{"formula": "La2S6O21", "sg": "P-1", "xc": "r²SCAN", "conduction-band density-of-states effective mass [m_0]": 43, "300 K effective density of conduction-band states N_C [cm⁻³]": 7.1e+21, "CB1–CB2 separation [eV]": 0.01, "m*_DOS,h [m_0]": 18, "hole effective density of states (Nv) at 300 K [cm⁻³]": 2e+21, "ΔE(VB1–VB2) [eV]": 0.00}